Simulation summary

zinc-blende cadmium(II) telluride, rhodium-on-cadmium substitution by DD-RSH-CAM (remark: this charge state isn't settled) -> nearest-neighbour Rh–Te distance, charge state +1 2.65 Å, displacement of Rh from the lattice site in charge state +1 0.04 Å, nearest-neighbour Rh–Te distance, charge state 0 2.70 Å, displacement of Rh from the lattice site in charge state 0 0.07 Å, nearest-neighbour Rh–Te distance, charge state -1 2.69 Å, displacement of Rh from the lattice site in charge state -1 0.21 Å